According to SCAN, Pb3HgS4 (Pm-3m) (remark: doubtful: it includes the strain energy of another functional's geometry) has a ΔH_mix relative to PbS (Fm-3m) and HgS (Fm-3m) of 24.17 meV per atom.